Task: estimate the DFT-HSE06 result for C in place of Ge at the interface of NiGe(101) on Ge(111) (1.79×10¹⁴ per cm²) (remark: another sort of site lies lower; a lone dopant may differ; an idealized interface; the same calculation in r2SCAN failed its lab check).
Answer: electron Schottky barrier height 0.59 eV and p-type Schottky barrier height 0.16 eV

Task: estimate the r2SCAN+rVV10 result for Cr2AlC(0001) with a Cu(111) overlayer.
Answer: work of interfacial separation 4.19 J/m2, closest atomic contact across the interface 2.36 angstrom and contact potential difference (CPD) 0.26 eV